Simulation summary

P-3m1 HfS2 doped with 1.7×10^21 cm^-3 Re on Hf sites (11.1% substitution), bulk layered crystal, periodic array of neutral dopants, at the undoped r2SCAN+rVV10 lattice, no spin-orbit coupling by r²SCAN on r²SCAN+rVV10 geometries (remark: not checked against measurements) -> minority-channel Re d-level centroid in the conduction band, E − E_VBM 1.46 eV, minority-spin Re d conduction-band level bottom above the VBM 1.15 eV, upper edge of the minority-spin rhenium d level in the conduction band above the valence-band maximum 1.73 eV, electron filling of the minority-spin rhenium d level within the conduction band 0.0 %, fraction on the rhenium atom of the minority-spin Re d level in the conduction band 54 %